Simulation summary

The etch step *ZrF2 + *O + HF(g) + H2O(g) → *ZrF2-F + *O-H + H2O(g) (HF splitting its H-F bond over ZrF2 and O, with H2O as the proton's relay) on fluorinated monoclinic ZrO2(001), with 7.5 bridging F per nm² (1.07 nm² cell) was studied in rev-vdW-DF2//r2SCAN+rVV10 (remark: not checked against measurements), where its total binding energy of the two coadsorbed reactants relative to the free molecules and surface (negative if bound) equals -1.78 eV, its E_rxn (non-interacting products minus non-interacting reactants) equals -1.33 eV, its relative energy of the adsorbed product state (separated reactants = 0) equals -1.96 eV and its E_des of the gaseous product equals 0.62 eV.
An O atom (in ClHO2V; bonded to H and V; accepting an H bond from O, donating an H bond to O) of the adsorbed product of the step O-VOCl2* + H2O → O-VOCl(OH)* + HCl (earlier: VOCl3 binds at O-H and loses Cl as HCl) on (101) face of alpha-cristobalite SiO2 carrying 4.9 hydroxyls per square nanometre as single silanols (coverage 0.61 per nm²) was studied in PBEsol ΔSCF on r2SCAN+rVV10 geometries (remark: its lab check passed, but had no case like this; the product may have lower forms), where its O 1s binding energy (referenced to the vacuum level of the adsorbate-free surface, calibrated to one measured line) equals 537.77 eV and its ΔEB(O 1s) relative to the substrate line equals -0.17 eV.
Within HSE06, Pd on Ga's site in zinc-blende GaAs in F-43m (charge -1, spin 1, about C3v symmetry, nucleus: As with 4 Ga at 2.45 to 2.47 Å, 6.18 Å from the atom with the most spin, mean of 6 alike) (remark: the ground state is unsure; sensitive to the k-mesh; the isotropic part lacks core polarization; in a test radical the isotropic part was over 25% off the all-electron value) is found to have an A_iso(⁷⁵As) of 20.6 MHz and an axial hyperfine interaction parameter b for ⁷⁵As (where A∥ = a + 2b) of 5.83 MHz.
An O atom (neighbours Zn at 1.98 Å (which has 4 O), Zn at 2.00 Å (4 O), Zn at 2.03 Å (4 O), Zn at 2.04 Å (4 O)) in a-Ga-Zn-O (cation ratio Ga:Zn = 1:5) (defect-free, quenched sample 4, 1 eV broadening, energy scale calibrated to ZnO's measured peak) was studied in LAK with a full core hole on r2SCAN geometries (remark: not checked against measurements; a learned potential made the glass), where its absolute height of the 1st of 4 peaks in the oxygen K-edge absorption spectrum equals 1.34 Mb, its O K-edge XAS peak cross-section (peak 2 of 4) equals 0.85 Mb, its O K-edge absorption cross section at the 3rd of 4 peaks equals 0.40 Mb and its σ_abs at the 4th of 4 O K-edge maxima equals 0.40 Mb.
Within r2SCAN+rVV10, a short-circuited Pt(111)/wurtzite Al0.67Sc0.33N(0001)/Pt(111) capacitor (8 cation planes thick, ordered alloy with zigzag chains of the rarer cation, fcc Pt strained to fit the film, single domain, with In in place of all the outermost cations at its top interface, polarized away from the top interface, planes counted from the interface that the polarization points away from) (remark: not checked against measurements; an interface reacted) is found to have a mean Bader charge per cation in cation plane 7 of 2.23 e and a mean Bader charge per cation in cation plane 8 of 2.19 e.
Within HSE06 on r2SCAN geometries, an O atom (of a hydroxyl; neighbours Zn at 2.02 Å (which has 4 O), Zn at 2.08 Å (4 O), In at 2.46 Å (5 O); H at 0.989 Å; 0.99 Å from the defect) at interstitial H (charge +1; as a hydroxyl; nearest metals Zn at 2.2 Å, Zn at 2.4 Å, Ga at 2.4 Å, In at 2.7 Å and Zn at 2.8 Å) in amorphous InGaZnO_x (In/Ga/Zn molar ratio 1/3/6) (remark: such values missed their lab check; a learned potential made the glass) is found to have a nuclear quadrupole coupling constant C_Q of ¹⁷O of -3.89 MHz and an electric field gradient asymmetry parameter of 0.56.
Within BEEF-vdW on rev-vdW-DF2 geometries, an ordered monolayer of the amine C4H11N (R-NH2 → RNH2*, R = butyl) on bare AlN(10-10) (2.59 molecules per nm², 2 per cell) (remark: this kind of calculation missed its lab check; such changes were mostly too negative; protons moved, so the layer isn't quite the equation's product) is found to have a coating-induced vacuum level shift without band bending of -1.00 eV.
Within rev-vdW-DF2 on r2SCAN+rVV10 geometries, the reaction Nb-O + CH3OH → Nb-OCH3 + H-O of one molecule with one Nb-O bond in non-crystalline Nb2O5 (at one 2.05 Å bond picked as typical, with the attacked Nb bonded to 7 O, and the leaving O to 2 Nb at an angle of 110° to the bond) (remark: barely checked against measurements; a learned potential made the glass; other bonds change too; probably about 0.2 eV too low, to judge by coupled cluster on molecules; the search is unsure in glasses with a metal; the attacked bond doesn't fully break) is found to have a transition-state energy relative to the gas-phase molecule and pristine glass of 0.90 eV.
Within RPBE//rev-vdW-DF2, the reaction SiH2Cl2* → SiHCl2* + H* on Si-terminated NbSi2(10-12) precovered with 5.2 I per nm² (1.53 nm² cell) (remark: the layer rearranges into a higher form than its reference, and a lower one may exist; the barrier may be far too high, as the top wasn't joined to the reactant; no saddle, as the path falls straight to the products) is found to have a peak energy of the proposed pathway relative to the adsorbed products at infinite separation of 0.80 eV.
A Zn atom (bonded to 4 O; to 5 O without the defect; 2.30 Å from the defect) at an O vacancy with one H 2.9 Å away (charge -1; as H on metal; the missing O was bonded to 2 In, 1 Ga and 1 Zn; the metals nearest to the vacant site are Ga at 1.6 Å, In at 1.9 Å, Zn at 2.3 Å, In at 2.3 Å and Zn at 3.0 Å) in amorphous In-Ga-Zn oxide (In:Ga:Zn = 2:1:1) was studied in LAK on r2SCAN geometries (remark: such values missed their lab check; a learned potential made the glass; it may ionize in a larger cell; metals trap two of the electrons, and in HSE06 such forms are almost never as stable as charge +1), where its ⁶⁷Zn quadrupolar coupling constant C_Q equals -14.3 MHz.
Within harmonic transition-state theory on r2SCAN+rVV10//rev-vdW-DF2, the reaction Ni(CH2CHCH2)(Cp)* → Ni(CH2CHCH)(Cp)* + H* on Al/Ni-terminated NiAl(110) precovered with 3.0 (Cp) per nm² (1.64 nm² cell) (remark: the same calculation in rev-vdW-DF2 missed its lab check on clean surfaces' barriers; the barrier may be too high, as the path starts above the reactants' lowest state; may be too fast, as any rise to the separated fragments isn't counted) is found to have a log10(k1/s⁻¹), forward step, T = 200 °C of -3.9, a log10(k1/s⁻¹), forward step, T = 300 °C of -1.1, a log10(k1/s⁻¹), forward step, T = 400 °C of 0.9 and a log10 of the probability of reaction per impinging gas molecule at 300 °C, provided the layer does not block it of -13.5.
An O atom (bonded to 3 In and 1 Zn at 2.04 to 2.29 Å) in a-In-Zn-O (cation ratio In:Zn = 1:2) (defect-free, quenched sample 3) was studied in LAK on r2SCAN geometries (remark: such values missed their lab check; a learned potential made the glass), where its nuclear quadrupole coupling constant C_Q of ¹⁷O equals 2.49 MHz.
Within optB88-vdW//rev-vdW-DF2, HCOOH* → CHOH* + O* on Mo(321) precovered with 10.8 F/nm² (1.11 nm² cell) (remark: the same calculation in rev-vdW-DF2 missed its lab check on clean surfaces' barriers; any barrier to entering the layer is left out) is found to have an Ea,app (from the gas-phase reactant) of -0.39 eV.
The reaction H(g) + SiH2Cl* → SiH2* + HCl(g) (abstraction by a radical) at a surface C atom on otherwise H-terminated diamond (110) surface (a neighbouring C bears H, 1.07 nm² cell) was studied in HSE06-D3(BJ)//r2SCAN+rVV10 (remark: not checked against measurements), where its pre-reaction adsorption energy, negative when bound equals -0.04 eV, its reaction energy with both reactants and products at infinite separation equals 0.00 eV, its energy change from separated reactants to products still adsorbed on the surface equals -0.17 eV and its energy required to desorb the gaseous product equals 0.17 eV.
Within transition-state theory on r2SCAN+rVV10 with PBEsol's prefactor, one Zr adatom at the triangular-microfaceted B step of the Ti(0001) surface (remark: this method missed its lab check on barriers; the prefactor is assumed, and may be tenfold off) is found to have a push-out rate per path for descending the step at 25 °C of 850 s⁻¹, a push-out rate per path for descending the step at 100 °C of 57000 s⁻¹, a push-out rate per path for descending the step at 250 °C of 7e+06 s⁻¹ and a push-out rate per path for descending the step at 400 °C of 9.9e+07 s⁻¹.
Within HSE06, Zr substituting for Al in ordered Ga0.875Al0.125As in F-43m, no. 216 (an ordered alloy) (remark: a further charge may be stable; this method missed its lab check) is found to have a most positive stable charge state of 1 e and a lowest stable defect charge state of 0.00 e.
one additional B atom incorporated in an amorphous Ru50Ta50 matrix (mean over cells, without zero-point energy) was studied in r²SCAN (remark: not checked against measurements; one hop may have a higher saddle; an unconverged hop may be higher; a learned potential made the glass), where its permeation activation energy of boron per atom, relative to α-rhombohedral B equals 0.70 eV and its diffusion energy barrier equals 2.00 eV.
An In atom (bonded to 5 O and 1 H; to 6 O without the defect; 2.34 Å from the defect) at an O vacancy holding one H (charge -1; as H on metal; the missing O was bonded to 4 In; nearest metals In at 2.0 Å, In at 2.3 Å, In at 2.3 Å, In at 2.3 Å and In at 3.6 Å) in a-In-Ga-O (cation ratio In:Ga = 3:1) was studied in HSE06 on r2SCAN geometries (remark: such values missed their lab check, which had only other elements; a learned potential made the glass; it may ionize in a larger cell; metals trap two of the electrons, and in HSE06 such forms are almost never as stable as charge +1), where its C_Q(¹¹⁵In) equals 209 MHz.
Within HSE06, a complex of Li substituting for Mg and a Mg-site vacancy in magnesium oxide (charge -1, spin 1, about C2v symmetry, nucleus: Li with 6 O at 2.08 to 2.24 Å, part of the defect, 2.22 Å from the atom with the most spin) is found to have an isotropic hyperfine constant a(⁷Li) of -1.28 MHz, an axial component b of the ⁷Li hyperfine tensor (A∥ = A_iso + 2b) of -1.09 MHz, a quadrupole coupling constant χ(⁷Li) of 0.03 MHz, an atomic spin population (Voronoi partitioning) of -0.006 electrons and a net p-electron spin within the atom's projector augmented-wave sphere of -0.001 electrons.
The reaction AlMe2* → AlMe* + Me* (further dissociation; following AlMe3 → AlMe2* + Me*; the grafted Al is bonded to two O of the surface) on clean monoclinic HfO2(-111) (1.31 nm² cell) was studied in transition-state theory on HSE06-D3(BJ)//r2SCAN+rVV10 (remark: not checked against measurements), where its log₁₀(k/s⁻¹) for barrier crossing at 100 °C equals 0.3, its log₁₀(k/s⁻¹) for barrier crossing at 200 °C equals 2.9, its log₁₀(k/s⁻¹) for barrier crossing at 300 °C equals 4.5 and its log₁₀(k/s⁻¹) for barrier crossing at 400 °C equals 5.7.
Within HSE06 on r2SCAN+rVV10 geometries, Y- and V-codoped o-Hf0.5Zr0.5O2 (Pca2₁), Y at 9.38% and V at 9.38% of the cation sublattice (stress-free, one quasi-random Hf13Zr13Y3V3O64 cell, uniform polarization reversal with oxygen crossing the cation planes, through Pbcm) (remark: not checked against measurements; the polar phase is strongly distorted) is found to have a ferroelectric switching barrier of 150.2 meV per formula unit.
Within r2SCAN+rVV10, an unsupported 6-cation-layer ZrO2 (-111) slab cleaved from the monoclinic P21/c phase (bare, doped with 2 In for Zr and 1 O vacancy per 44 Å² cell, dopants in the middle layers) (remark: not checked against measurements) is found to have an average effective coordination number of In of 5.85, an average bond length around indium of 2.163 Å, a ⟨q_Bader⟩ of In of 1.96 e, an In–In nearest-neighbour separation of 4.20 Å, a distance from the O vacancy to the nearest In atom of 2.18 Å and an avg. bond-vector change (far from dopants) of 0.03 Å.
anatase TiO2 (I41/amd) with Sb on 6.25% of the Ti sites (1.8×10²¹ cm⁻³) (periodic array of neutral dopants, at the undoped r2SCAN lattice, no spin-orbit coupling) was studied in TASK on r2SCAN geometries (remark: not checked against measurements), where its Fermi level position above the conduction band edge of the undoped host in the rigid-band approximation (RBA) at the same electron count equals 0.431 eV and its rigid-band DOS at EF of the host at the same n-type carrier concentration equals 8.7e+21 per eV per cm³.
Within ωB97M-V//ωB97X-D3(BJ), the gas-phase dissociation Ga(NH2)(NHtBu)2⁻ → Ga(NHtBu)2⁻ + NH2 (remark: not checked against measurements; the ion is at best metastable) is found to have an energy of dissociation at 0 K of 2.05 eV.